Simulation summary

r2SCAN meta-GGA gives La2Pd5Ge2 in P4/mmm a lattice constant a of 4.377 Å and a cell length c of 8.999 Å.
r2SCAN+D3(BJ) predicts that AuGaBrI3 in P1 has a modulus of rigidity (Hill average) of 4.40 GPa, a Hill-averaged Young's modulus of 11.56 GPa and a ν_VRH of 0.315.
HSE06 hybrid DFT predicts that MgBeZn2Te4 in P3m1 has a volume per atom of 28 Å³ per atom.
PET-OMat-S (machine-learned potential) predicts that ordered Ba0.5Sr2.5Pd2Cd2 in C2 has a S-wave velocity of the polycrystalline material of 1.543 km/s and a Debye temperature from elastic constants of 164.6 K.
DFT (PBEsol) predicts that an aluminum atom occupying a tungsten lattice site (Al_W) in 2H-WSe2 in P63/mmc (sublattice concentration 1/8) (remark: doubtful: it includes the strain energy of another functional's geometry) has a substitutional energy of 2.6 eV.
DFT (PBEsol) gives In4NPAs2 in Pmm2 a volume per atom of 24 Å³ per atom.
r2SCAN meta-GGA predicts that the (110) surface plane of Cu8In in I4/mmm (film 11.0 angstroms in thickness) has a surface energy of 1.8 J/m^2.
SOGGA predicts that a neutral single vacancy (V_Ru) (site 2 of 2) in Ru in R-3m (36-atom supercell) has a density of electronic states g(E) within roughly 0.4 eV on either side of the Fermi level of 0.924 states/eV per atom.
PET-OMat-S (machine-learned potential) gives ordered LiGaSTe0.75Se0.25 in P1 a volume per atom of 24 Å³ per atom.
r2SCAN+rVV10 gives Y2Fe3Al in P63/mmc a density of electronic states g(E) within roughly 0.4 eV on either side of the Fermi level of 1.036 states/eV per atom, a spin polarization near the Fermi level of -44.92 % and a maximum atom-resolved spin moment of 2.549 μ_B.
PET-OMat-S+D3(BJ) (machine-learned potential) gives a freestanding sheet of PbZnSeTe in P3m1 (thickness of 3 layers) an energy of cleavage of 0.4 J/m^2.
PET-OMat-S (machine-learned potential) predicts that neutral germanium on the silver site (Ge_Ag) (site 1 of 2) in Ag2GaGeTe4 in I-4 (32-atom cell, μi = μi(pure element)) has an E_form of 1.0 eV.
r2SCAN meta-GGA gives the (110) surface plane of Mn2Fe2PdNi3 in P4/mmm (film 7.5 angstroms in thickness) a WF of 4.5 eV.
r2SCAN meta-GGA predicts that Fe2PtPdGaSi in P4mm has a computed Eg of 0.0 eV.
r2SCAN+D3(BJ) predicts that the (010) surface of Zr5In in Cmmm (6.8 Å film) has a density of electronic states g(E) within roughly 0.2 eV on either side of the Fermi level of 1.794 states/eV per atom.
DFT (PBEsol) predicts that an indium atom occupying a tin lattice site (In_Sn) in a sheet of SnO2 (sublattice concentration 1/12) has a substitutional energy of 2.5 eV.
HSE06 hybrid DFT predicts that an iodine atom occupying a bromine lattice site (I_Br) (site 2 of 2) in Cs2TaSBr5 in I4mm (sublattice concentration 1/20) (remark: doubtful: it includes the strain energy of another functional's geometry) has a substitutional energy of 0.6 eV.
r2SCAN+SOC predicts that a neutral Ir vacancy in CaIr2Zn4 in I4/mmm (28-atom cell, from the pure elements) (remark: doubtful: it includes the strain energy of another functional's geometry) has an E_form of 2.0 eV.
DFT (PBEsol) gives a neutral Al vacancy (site 2 of 3) in CoPtNi3Al3 in Pm (24-atom cell, from the pure elements) an E_form of 3.2 eV.
HISS predicts that Al substituting for Ge in CoNi3GeSi3 in R3 (1 in 4) has a density of electronic states g(E) within roughly 0.4 eV on either side of the Fermi level of 0.174 states/eV per atom.
HSE06 hybrid DFT gives the (11-20) surface plane of V2GaC in P63/mmc (film 5.8 angstroms in thickness) (remark: doubtful: it includes the strain energy of another functional's geometry) a surface energy of 2.8 J/m^2.
r2SCAN meta-GGA gives Ca2Cu2Ga in Immm a lattice constant a of 4.268 Å, a lattice parameter b of 5.353 Å, a cell length c of 8.972 Å, a ρ_calc of 4.487 g/cm3, a mean nearest-neighbour distance of 2.738 Å and a minimum distance between any two atoms of 2.526 Å.
r2SCAN meta-GGA gives Ti3TaN in Pm-3m a density of electronic states g(E) within roughly 0.4 eV on either side of the Fermi level of 0.591 states/eV per atom.
HSE06 hybrid DFT gives the (100) surface of Ti3Pt3Ge2Si in Imm2 (4.2 Å film) (remark: doubtful: it includes the strain energy of another functional's geometry) a surface energy of 2.1 J/m^2.